Compound; Symmetry; Functional; Result
LaNiRu; Imma; r2SCAN; "main component Vzz of the EFG tensor at La -1.92 ×10²¹ V/m²; La quadrupolar asymmetry parameter ηQ 0.76; La NQCC (absolute value) 9.58 MHz; maximum lanthanum nuclear quadrupole resonance (NQR) frequency 1.93 MHz; main component Vzz of the EFG tensor at Ni -4.20 ×10²¹ V/m²; Ni quadrupolar asymmetry parameter ηQ 0.38"
Ac2H2SeS; P-3m1, no. 164; r2SCAN; "in-plane (ab) electron effective mass 0.38 m0; electron m* (∥ c) 0.43 m0"
MgHfRhPt; F-43m, no. 216; r2SCAN; "avg. Bader vol. (Mg) 5.2 Å³; avg. Bader vol. (Hf) 12.7 Å³; avg. Bader vol. (Rh) 22.0 Å³; avg. Bader vol. (Pt) 25.8 Å³"
Ti2Pt9Ga; P4/mmm, no. 123; r2SCAN; bulk resistivity times mean free path along the axis where the product is largest 26.4 ×10⁻¹⁶ Ω m²
MgZnPdO4; Imma, no. 74; r2SCAN shifted to the HSE06 gap; "computed energy difference ΔE (absorption onset minus band gap) 0.56 eV; direct absorption edge (α = 10 μm⁻¹) 3.48 eV; direct absorption coefficient at 589 nm 0.00 per μm; ideal PCE at 0.5 μm absorber thickness (direct transitions only) 4.3 %"
Sr2PtRuO6; C2/m, no. 12; r2SCAN; total magnetic moment per atom 0.0 Bohr magnetons per atom
MgSe; Pmmn, no. 59; r2SCAN+rVV10; cell volume per atom 28 Å³ per atom
Li2NiAl8; P4/mmm, no. 123; r2SCAN; "intensity reflection coefficient at 450 nm 70 %; intensity reflection coefficient at 550 nm 70 %; intensity reflection coefficient at 633 nm 73 %; intensity reflection coefficient at 650 nm 73 %"